Simulation summary

surface-bound PtCl₂(CO) on PtSi (011) in the b < a < c axis setting, Si-terminated was studied in rev-vdW-DF2, where its q$_{ads}$ (Bader) equals -0.93 e, its work function change upon adsorption at one adsorbate per 1.58 nm² equals 0.59 eV and its ω$_{max}$ of the adsorbate (harmonic) equals 2070 cm^-1.
Within rev-vdW-DF2, CN on Ir(111) in the presence of 6.8 nm⁻² of preadsorbed CN (1.03 nm² cell) (remark: the layer rearranges into a higher form than its reference, and a lower one may exist) is found to have a q$_{ads}$ (Bader) of -0.38 e, a Δφ on adsorption of 0.46 eV and an ω$_{max}$ of the adsorbate (harmonic) of 1870 cm^-1.
Within r²SCAN+rVV10, HfCl$_{4}$ on Si(111) terminated by one OH group per surface Si atom (coverage 0.87 per nm², intact) (remark: an idealized termination; some Bader basins are ill defined) is found to have an adsorbate net charge from Bader analysis of -0.04 e.
Me2S adsorbed on bare Cu(111) (coverage 1.14 per nm², intact) was studied in r²SCAN+rVV10, where its adsorbate net charge from Bader analysis equals 0.09 e and its ΔΦ equals -1.18 eV.
AlCl3 adsorbed on dried amorphous SiO2, with strained, exposed Si and 1.4 free OH per nm² (coverage 0.69 per nm², intact) was studied in r²SCAN+rVV10 (remark: one small patch, and a learned potential made the glass; the surface is metastable, as it has a lower form; at best metastable, as a reacted form is lower in r2SCAN+rVV10), where its adsorbate net charge from Bader analysis equals 0.01 e and its adsorption-induced vacuum level shift equals 0.41 eV.
Within rev-vdW-DF2, Ru(cymene)(tmm) adsorbed on Ru(0001) precovered with 7.5 O per nm² (1.59 nm² cell, cymene: p-cymene, tmm: trimethylenemethane) is found to have a q$_{ads}$ (Bader) of 0.46 e, a Δφ on adsorption of -1.97 eV and an ω$_{max}$ of the adsorbate (harmonic) of 3132 cm^-1.
Within r²SCAN+rVV10, AlMe2Cl adsorbed on bare β-Ga2O3(010) (coverage 0.73 per nm², intact) (remark: the surface is metastable, as it has a lower form; at best metastable, as a reacted form is lower in r2SCAN+rVV10) is found to have an adsorbate net charge from Bader analysis of 0.49 e and an adsorption-induced vacuum level shift of -0.04 eV.
Within rev-vdW-DF2, SiH$_{2}$SiH$_{2}$ on the (111) surface of molybdenum is found to have a q$_{ads}$ (Bader) of -0.73 e, a work function change upon adsorption at one adsorbate per 1.2 nm² of 0.16 eV and an ω$_{max}$ of the adsorbate (harmonic) of 2067 cm^-1.
Within rev-vdW-DF2, Ti(NH$_{2}$)(HI)I$_{3}$ adsorbed on TiN(100) exposing both N and Ti atoms (remark: a pose with a barely broken bond is lower; some starts fell apart, so it may be short-lived) is found to have a q$_{ads}$ (Bader) of -0.58 e, a work function change upon adsorption at one adsorbate per 1.07 nm² of 1.70 eV and an ω$_{max}$ of the adsorbate (harmonic) of 3413 cm^-1.
SiHOCH(CH2N(CH3)2)(CH3) adsorbed on Ni/Si-terminated NiSi(111) was studied in rev-vdW-DF2 (remark: the surface itself rearranges), where its q$_{ads}$ (Bader) equals -0.37 e, its work function change upon adsorption at one adsorbate per 1.16 nm² equals -1.65 eV and its ω$_{max}$ of the adsorbate (harmonic) equals 3051 cm^-1.
Within rev-vdW-DF2, O(ads) on CoSi$_{2}$(110), Co/Si-terminated is found to have a q$_{ads}$ (Bader) of -1.59 e, a work function change upon adsorption at one adsorbate per 1.21 nm² of 0.11 eV and an ω$_{max}$ of the adsorbate (harmonic) of 563 cm^-1.
Within rev-vdW-DF2, ScCl2 adsorbed on Sc/Si-terminated ScSi(010) (axes c < a < b) is found to have a q$_{ads}$ (Bader) of -0.42 e, a work function change upon adsorption at one adsorbate per 1.16 nm² of 0.54 eV and an ω$_{max}$ of the adsorbate (harmonic) of 335 cm^-1.
Within r²SCAN+rVV10, trisilylamine adsorbed on amorphous HfO2 with 6.7 OH per nm² (coverage 0.84 per nm², intact) (remark: one small patch, and a learned potential made the glass) is found to have an adsorbate net charge from Bader analysis of 0.01 e and an adsorption-induced vacuum level shift of 0.02 eV.
CH$_{2}$C(O)O on the (211) surface of rhodium was studied in rev-vdW-DF2, where its q$_{ads}$ (Bader) equals -0.75 e, its work function change upon adsorption at one adsorbate per 1.07 nm² equals 0.08 eV and its ω$_{max}$ of the adsorbate (harmonic) equals 3051 cm^-1.
SiH3(NMe2) adsorbed on bare cubic TaN(100), distorted (coverage 0.65 per nm², intact) was studied in r²SCAN+rVV10 (remark: the thin slab distorts; the surface is metastable, as it has a lower form), where its adsorbate net charge from Bader analysis equals 0.18 e and its ΔΦ equals -0.30 eV.
Within r²SCAN+rVV10, atomic O adsorbed on hydroxylated wurtzite ZnO(10-10), with 3.0 terminal OH, 3.0 bridging OH and 3.0 H2O per nm² (coverage 0.75 per nm²) (remark: at best metastable, as a reacted form is lower in r2SCAN+rVV10; a bond of the surface opens) is found to have an adsorbate net charge from Bader analysis of -0.73 e, an adsorption-induced vacuum level shift of 0.11 eV and an unsigned net spin moment of the adsorbate by Hirshfeld population analysis of 0.00 μ_B.